## trigonal BiO6ScTe (space group #163)
AMSET without the carriers' screening of phonons (r²SCAN's bands fitted to HSE06's, with spin-orbit coupling) results
AMSET-calculated electron mobility μ_e at 300 K: 35 cm²/(V s)
(S²σ)_max (n-type, T = 300 K, AMSET): 1.4 μW/(cm K²)
Seebeck coefficient calculated with AMSET at 300 K and an electron concentration of 10¹⁹ cm⁻³: -174 uV/K
zT_max (n-type, 300 K, assumed κ_lat): 0.04
electron drift mobility along the second-best axis at T = 300 K from AMSET: 38 cm²/(V s)
Fröhlich scattering rate for electrons in the pristine material at 300 K: 87.2 per ps

## langasite-type Ga5HfLa3O14
Boltzmann equation in r²SCAN results
off-diagonal share of the lattice thermal conductivity at 300 K from r2SCAN Boltzmann transport: 38.63 %
r2SCAN Boltzmann-transport lattice thermal conductivity anisotropy (highest/lowest direction) at 300 K: 1.41
minimum principal component of κ_ph(300 K) from the BTE at the r²SCAN level: 1.22 W/(m K)
mean relative phonon linewidth at 300 K (BTE, r2SCAN): 3.68 %
lattice thermal conductivity (κ_xx + κ_yy + κ_zz)/3 at 300 K in r2SCAN: 1.39 W/(m K)

## Zr2Ir2In (space group P4/mbm)
DFT-r2SCAN results
ρ_calc: 11.94 g/cm3
ΔE vs. competing phases: 13 meV atom⁻¹
cohesive energy E_c: 6.41 eV per atom
DOS at the Fermi level: 0.51 per eV per atom

## tetragonal Ba7Bi3O2(110) surface (space group #139)
r²SCAN+rVV10 results
WF: 2.2 eV

## hexagonal La4MnOS6 (space group #186)
DFT-r2SCAN results
net spin moment: 0.0 Bohr magnetons per atom

## orthorhombic N3Sc2Y (space group #71)
DFT-r2SCAN results
net spin moment: 0.0 Bohr magnetons per atom

## orthorhombic AuK3Sn4 (space group #59)
Boltzmann equation in r²SCAN+rVV10 results
off-diagonal share of the lattice thermal conductivity at 300 K from r2SCAN Boltzmann transport: 11.54 %
r2SCAN Boltzmann-transport lattice thermal conductivity anisotropy (highest/lowest direction) at 300 K: 2.64
minimum principal component of κ_ph(300 K) from the BTE at the r²SCAN level: 0.46 W/(m K)
mode-averaged phonon linewidth normalized by frequency at 300 K in r2SCAN with van der Waals corrections: 5.0 %
average κ_L at 300 K (BTE, r2SCAN): 0.72 W/(m K)

## orthorhombic CaPb3Se4 (space group #65)
HSEsol results
mean atomic volume: 28 A^3/atom

## tetragonal Mn4Si2Tb(100) surface (space group #136)
DFT-r2SCAN results
specific surface energy: 1.8 J m-2

## Ag2MoO4 (space group Fd-3m), (110) surface
DFT-r2SCAN results
specific surface energy: 0.5 J m-2

## orthorhombic Cl2I2Ta (space group #71)
strained cells' stresses (r²SCAN+rVV10) results
P-wave modulus (AMSET input): 35 GPa

## hexagonal Ga4LiSr (space group #191)
DFT-r2SCAN results
net spin moment: 0.0 Bohr magnetons per atom

## Ba2H2O (space group Ibam)
HSEsol results
high-frequency dielectric constant: 3.26
lowest optical phonon frequency at Γ: 70 cm-1
max. Gamma-point phonon frequency (incl. LO/TO splitting): 916 cm-1

## trigonal ordered In0.5Al0.5N (space group #156), temperature: 300, mass of: In, mass: 69.7
Boltzmann equation in r²SCAN, with In's mass set to 69.7 results
wave-like tunneling fraction of the lattice thermal conductivity at 300 K from the Boltzmann transport equation in r2SCAN with the mass of one element altered: 0.00 %
four-phonon scattering fraction for heat-carrying modes at 300 K from the Boltzmann transport equation with r2SCAN and an altered atomic mass for one element: 4.0 %
κ-weighted median phonon MFP at 300 K with mass substitution on one element (Boltzmann transport, r2SCAN meta-GGA): 218.7 nm
a-axis lattice thermal conductivity κ_lat at 300 K with mass substitution on one element (r2SCAN, phonon BTE): 103.87 W/(m K)
b-axis lattice thermal conductivity at 300 K (BTE, r2SCAN) with the atomic mass of one element changed: 103.87 W/(m K)
c-axis lattice thermal conductivity at 300 K from the Boltzmann transport equation in r2SCAN with the atomic mass of one element altered: 74.68 W/(m K)

## hexagonal NiSi2Y2Zn (space group #187), spin-orbit: if heavy
DFT-r2SCAN results
300 K resistivity of 8-nm-wide square nanowires from r2SCAN, corrected for spin-orbit interaction where applicable: 77.7 uOhm cm

## BeGeN2 (space group Pna21)
Boltzmann equation in the hybrid HSE06 results
fractional contribution of the wave-like channel to κ_ph at T = 300 K (BTE, HSE06 force constants): 0.20 %
lattice thermal conductivity anisotropy κ_max/κ_min at 300 K (HSE06): 1.06
smallest principal value of the lattice thermal conductivity tensor at 300 K (HSE06): 68.43 W/(m K)
HSE06 average phonon linewidth-to-frequency ratio at 300 K: 0.2 %
HSE06-BTE ⟨κ_l⟩ at 300 K: 70.87 W/(m K)

## hexagonal InPb3Zr5 (space group #193)
DFT-r2SCAN results
bulk elastic modulus: 104 GPa

## cubic perovskite SrCrO3 (space group Pm-3m)
DFT-r2SCAN results
net spin moment: 0.0 Bohr magnetons per atom

## HgAl4As4S (space group R3m)
DFT-r2SCAN results
net spin moment: 0.0 Bohr magnetons per atom

## orthorhombic Au2O3Sn (space group #19)
G0W0@r²SCAN (with r²SCAN's spin-orbit coupling added) results
minimum vertical band gap from one-shot GW with spin-orbit coupling: 1.29 eV
theoretical difference between the direct and fundamental band gaps (G0W0+SOC): 0.03 eV

## rhombohedral Au6Ca2Si3 (space group #167)
DFT-r2SCAN results
lowest optical phonon frequency: 31 cm-1
maximum phonon frequency ω_max at the Gamma point (no NAC): 336 cm-1
Ca vibrational wavenumber (in phase with its own images): 150.1 cm-1

## trigonal AgGaZn (space group #156)
r²SCAN, with independent particles results
imaginary refractive index k of the film at 193 nm: 1.69
n_film(193 nm): 0.60

## orthorhombic Dy2PbS4 (space group #62)
DFT-HSE06 results
mean atomic volume: 25 A^3/atom

## orthorhombic CoMgZn(110) surface (space group #74)
DFT-r2SCAN results
specific surface energy: 1.5 J m-2

## Ruddlesden-Popper Ba2ZrO4 (space group I4/mmm)
r²SCAN, harmonic results
softest optical mode frequency at the Γ point (r2SCAN, negative for an unstable mode): 82 cm-1
frequency of the top phonon branch at Γ at the r2SCAN level, ignoring LO-TO splitting: 533 cm-1
lowest wavenumber of the cell-doubling phonons calculated with r2SCAN (negative if imaginary): 46 cm-1
most negative vibrational frequency with the r2SCAN meta-GGA (0 if all frequencies are real): 0 cm-1
r²SCAN maximum phonon frequency ω_max: 776 cm-1
phonon DOS centroid (r2SCAN): 252 cm-1

## monoclinic Mn3Ni2O8 (space group #12)
r²SCAN+U results
MFP above which phonons contribute half of κ_L at 300 K from the Boltzmann transport equation with r²SCAN+U: 115.2 nm
Γ_4ph/Γ_total of heat-carrying phonons at 300 K (r2SCAN+U, BTE): 2.8 %

## NaCaBeSi2O6F (space group P212121)
DD-RSH-CAM results
theoretical DD-RSH-CAM minimum direct gap minus fundamental gap: 0.08 eV

## orthorhombic Li2O6Ti3 (space group #70)
DFT-r2SCAN results
ρ_calc: 4.05 g/cm3
ΔE vs. competing phases: 26 meV atom⁻¹
cohesive energy E_c: 6.11 eV per atom
DOS at the Fermi level: 0.29 per eV per atom

## tetragonal ScSnZr (space group #129)
DFT-r2SCAN results
ρ_calc: 5.93 g/cm3
ΔE vs. competing phases: 1 meV atom⁻¹
cohesive energy E_c: 4.95 eV per atom
DOS at the Fermi level: 0.54 per eV per atom

## Bi4Al2S9 (space group P-3c1)
strained cells' stresses (r²SCAN+rVV10) results
P-wave modulus (AMSET input): 106 GPa

## tetragonal BaLi2S4Si (space group #121)
DD-r²SCANH with spin-orbit coupling results
theoretical band gap: 4.5 eV

## hexagonal BaLiSb (space group #194)
DFT-r2SCAN results
ρ_calc: 4.58 g/cm3
ΔE vs. competing phases: -66 meV atom⁻¹
cohesive energy E_c: 3.20 eV per atom